Calculated properties

rev-vdW-DF2 run on MoO2F2 on NH/Mo(110) at a precoverage of 10.7 NH/nm², periodic surface cell of 1.12 square nanometres (remark: this method missed its lab check on clean surfaces; the layer rearranges into a higher form than its reference, and a lower one may exist; it may split as it lands) finished: change in adsorption energy from the clean surface (positive if weaker) = 1.32 eV
optB88-vdW//rev-vdW-DF2 run on N2H4 on Ru(10-15) + 2.4 Me-amd/nm² precoverage, 1.69 nm² cell, Me-amd: N,N'-dimethylacetamidinate (remark: the same calculation in rev-vdW-DF2 missed its lab check on clean surfaces; the clean surface's cell may differ in width) finished: change in adsorption energy from the clean surface (positive if weaker) = 0.55 eV
optB88-vdW//rev-vdW-DF2 run on atomic O on O-precovered Ir(211) (5.5 O/nm²), periodic surface cell of 1.82 square nanometres (remark: the same calculation in rev-vdW-DF2 missed its lab check on clean surfaces; the search may have missed a lower arrangement of the layer; the clean surface's cell may differ in width) finished: change in adsorption energy from the clean surface (positive if weaker) = 1.05 eV